| Formula | System | Method | Spectral absorptance of the suspended film at a wavelength of 589 nm [%] | Spectral absorptance of the suspended film at a wavelength of 193 nm [%] |
|---|---|---|---|---|
| Sn2SeTe | 2D sheet | evGW0@r²SCAN | 32.22 | 8.983 |
| Mo2S2SeTe | 2D sheet, +0.8% biaxial strain in its plane | GW (G0W0 from r²SCAN) | 1.607 | 15.11 |
| Cd2SeTe | 2D sheet | DFT (PBEsol) | 5.671 | 10.36 |